Simulation summary

formula & symmetry & system & method & result \\
\hline
HfZrPdS6 & P1 & +1% (010) biaxial strain & rev-vdW-DF2 & volume 20.0 Å^3/atom \\
8H-SiC & - & - & DFT-PBEsol & median optical transition energy 7.177 eV \\
TaIr2 & Cmmm & -1.5% uniaxial strain along [100] & DFT (r2SCAN) & volume 15.2 Å^3/atom \\
Ti8FeCo3In4 & P1 & under 12 GPa & TM & theoretical energy gap 0.00 eV \\